Compound & Space group & Theory & E$_{form}$ [eV/atom] \\
\hline
B2 Ba2 Ca1 O6 & #12 & r²SCAN & -3.1 \\
Cr2 Ni1 O6 Si1 & #2 & GGA-PBEsol & -1.9 \\